Computed values

FeB-type hafnium monosilicide, (001)-oriented surface, 5.2 Å thick by r²SCAN → surface energy 2.48 J/m²